DFT results

formula; space group; case; theory; remark; calculated band gap [eV]
LaAu4In3; P4/mmm; -; DFT-HSE06; -; 0.0
B4P3As; P3m1; under +1.2% shear between [11-20] and [1-100]; evGW0@r²SCAN; -; 1.6
W2CrTe4Se2; P3m1; ferromagnetic configuration; DFT-HSE06; -; 0.0
SrHgF4; Cmcm; -; DFT-r2SCAN; doubtful; 2.1
InGa5P6; Pmm2; under +1.5% shear between [100] and [010]; HSE06@PBE; doubtful: the k-points may have missed a band edge, or a crossing of bands; 2.1
Nb3CrAl2Ge2; P3m1; -; DFT-HSE06; not the ground state; 0.0
Co3Pt2Al3; R-3m; -; r²SCAN+rVV10; -; 0.0
Ni5Cu7; P3m1; at 4.5 GPa; SOGGA; -; 0.0